{"formula": "CuK4Cl5", "sg": "R3m", "xc": "HSE", "average volume per atom [Å^3/atom]": 37.9}